Calculated properties

[DFT (LDA)] MoSi2-type FeAl2 [I4/mmm], (110) surface, 10.5 Å film (remark: doubtful): WF = 4.62 eV
[DFT-PBE] Hf2TiN3 [P-3m1], (10-10) surface, 8.2 Å film: density of states within about 0.2 eV of the Fermi energy = 0.462 states/eV per atom
[AM05] Ga₆TeSe₅, neutral Se-site vacancy (V(Se)) (site 3 of 3) in a sheet, 36-atom cell (remark: doubtful): ionization energy = 5.12 eV
[DFT-r2SCAN] WSeTe, atomically thin sheet: lattice parameter a = 3.434 Å, thickness t measured between outermost atomic centres = 3.459 Å
[DFT-r2SCAN] A15 triniobium germanide [Pm3̄n], Al atom occupying a Ge lattice site (Al(Ge)), 1 in 8 (remark: doubtful): density of states within about 0.4 eV of the Fermi energy = 1.007 states/eV per atom
[DFT-r2SCAN] Ga₂AlPAs₂ [I4̄m2]: calculated largest gap near EF = 1.794 eV, calculated HOMO-LUMO energy gap ΔEHL = 1.794 eV
[DFT (LDA)] Ba₄HfZrSi₄O₁₆ [P4]: enthalpy of formation = -3.36 eV/atom
[DFT-PBEsol] hcp Ru [P63/mmc], (11-20) surface, 8.2 Å film (remark: doubtful: it includes the strain energy of another functional's geometry): surface energy γ = 3.98 J/m2
[PBE+D3(BJ)] In₈Te₂Se₃S₃ [P3m1]: calculated Eg = 0.24 eV
[PET-OMAD-S (machine-learned potential)] ScInAlN₃ [P3m1], (112̄0) face, 6.3 Å film: surface energy γ = 2.07 J/m2
[BLYP] InAl₅N₆ [Cm], neutral Al-site vacancy (V(Al)) (site 1 of 5), 36-atom cell: cell spin magnetic moment = 3 μ_B, largest local magnetic moment (spin contribution) = 0.554 μ_B
[SevenNet-l3i5+D3(BJ) (machine-learned potential)] HfZrSeS5 [Pm]: lowest zone-center optical phonon frequency (negative if imaginary) = 56.96 cm⁻¹
[HSE06@PBE] Ga₄AlPAs₄ [Imm2], (100) face, 8.0 Å film: calculated lowest direct bandgap = 1.732 eV
[DFT-PBEsol] CsCNS [Pnma], (100) face, 8.2 Å film: electron affinity = 1.36 eV
[DFT-PBE] PdNiGe2 [Pmc21], (010) surface, 18.0 Å film (remark: doubtful: it includes the strain energy of another functional's geometry): surface energy γ = 1.36 J/m2
[DFT-PBEsol] Sr₃AsBr₃ [Pm3̄m], neutral As-site vacancy (V(As)), 28-atom cell (remark: doubtful): calculated largest gap near EF = 0.779 eV
[DFT-r2SCAN] BP [P63/mmc], sheet, 2 layers: electron affinity = 4.67 eV
[revPBE] rh-diindium trioxide, (0001) face, 14.6 Å film: electron affinity = 4.85 eV [lab value: In2O3 (Ia-3): electron affinity = 4.5 eV]
[DFT-PBEsol] NaLiN₂O₆ [R3̄]: calculated Eg = 3.00 eV
[GFN1-xTB (tight binding)] Ge2Si2C [R3m]: elastic modulus C33 = 186.3 GPa, elastic modulus C44 = 34.25 GPa
[DFT (LDA)] TiTaW₂ [P3̄m1]: density of states within about 0.4 eV of the Fermi energy = 1.022 states/eV per atom
[PBE+D3(BJ)] LiAg₂, (001) slab, about 14 Å thick ({0001} on the underlying hexagonal axes), with Cu for the outermost Ag: WF = 3.74 eV
[HSE03] ScInN₂ [R3̄m]: calculated largest gap near EF = 1.942 eV, calculated HOMO-LUMO energy gap ΔEHL = 1.942 eV
[PET-OMat-S (machine-learned potential)] HfZrN₂ [P4/mmm], neutral Zr-site vacancy (V(Zr)), 32-atom cell, from the pure elements: defect formation energy = 2.64 eV
[DFT-PBE] TaRuN [P4/nmm], (100) face, 7.6 Å film: mean nearest-neighbour distance = 2.125 Å, film thickness t from the outermost nuclear positions = 6.091 Å, shortest nearest-neighbor distance = 1.955 Å
[SevenNet-0 (machine-learned potential)] InAlMgO₄ [Cm]: cell volume per atom = 11.5 Å³/atom
[DFT-PBE] ST12 germanium, (001) face, 7.1 Å film, hydrogen-capped: ionization energy = 5.19 eV
[DFT-r2SCAN] WMoGeSi₃ [P4mm], Zn atom occupying a Si lattice site (Zn(Si)) (next to 4 Ge, 4 Mo, 1 Si and 1 W), under +2% of biaxial strain in the (001) plane, 16.7% Zn: density of states within about 0.4 eV of the Fermi energy = 0.354 states/eV per atom
[PBE+U] wolframite nickel tungsten oxide, (001) face, 9.9 Å film: largest local magnetic moment (spin contribution) = 1.785 μ_B
[DFT-PBEsol] YScTaNbO₈ [P2]: relative permittivity εr (electronic contribution, averaged over directions) = 5.068, mean long-wavelength refractive index = 2.251
[DFT-PBE] CuAu-ordered Ga₂SbAs, neutral interstitial Sb (Sbᵢ), 32-atom cell: maximum host-atom displacement = 1.506 Å
[DFT-PBE] CaCu₅ [P6/mmm], neutral interstitial Cu (Cuᵢ), 36-atom cell: maximum host-atom displacement = 0.586 Å